the reaction MoH2* + H* → MoH* + H2* on Si-terminated tetragonal MoSi2(112) / RPBE//rev-vdW-DF2 (remark: probably too high; only an estimate, as no saddle converged) / reaction barrier referenced to the separately adsorbed reactants 0.84 eV
surface reaction RuCl4(ads) + B(ads) → RuCl3(ads) + BCl(ads) on Ru(0001) / RPBE//rev-vdW-DF2 (remark: the saddle is only one stage's, and another may be higher; DFT didn't follow the whole path) / reaction barrier referenced to the separately adsorbed reactants 0.63 eV
surface reaction CHCCHCHCHO(ads) + O(ads) → CHCCHCHCO(ads) + OH(ads) on Mo(110) / r²SCAN+rVV10//rev-vdW-DF2 (remark: the same calculation in rev-vdW-DF2 missed its lab check) / reaction barrier referenced to the separately adsorbed reactants 1.51 eV
reaction Rh(acac)(cod)* + O* → Rh(CH3C(O)CHC(CH2)O)(cod)* + OH* on Rh(111), acac: acetylacetonate, cod: 1,5-cyclooctadiene / r²SCAN+rVV10//rev-vdW-DF2 (remark: the same calculation in rev-vdW-DF2 missed its lab check; the slab's lower magnetic state isn't used) / reaction barrier referenced to the separately adsorbed reactants 1.08 eV
reaction hfac* + O* → CF3C(O)CC(CF3)O* + OH* on Ir(211), hfac: hexafluoroacetylacetonate / rev-vdW-DF2 (remark: this method missed its lab check; a much lower path may exist) / reaction barrier referenced to the separately adsorbed reactants 1.72 eV